Calculated properties

| compound | space group | functional | remark | magnetic moment [μB/atom] |
|---|---|---|---|---|
| monoclinic Na15Ag(CN2)8 | Cm, monoclinic | r²SCAN | - | 0.00 |
| orthorhombic LiCl·H2O | Pmma, orthorhombic | r²SCAN+rVV10 | - | 0.00 |
| trigonal Hf2TiC3 | P-3m1, trigonal | r²SCAN | - | 0.00 |
| monoclinic Ba8Pd2Au3 | C2/m, monoclinic | r²SCAN+rVV10 | the magnetic order is undecided | 0.06 |
| B4AsP3 | I-42m | r²SCAN+rVV10 | - | 0.00 |
| orthorhombic Ba2Ti3TaAs4O2 | Pmmm, orthorhombic | r²SCAN | the magnetic order is undecided | 0.00 |
| triclinic Sr13LuCu27PdO28 | P1, triclinic | B3LYP | - | 0.00 |
| AgAl2AsS2 | Cmc21 | r²SCAN | - | 0.00 |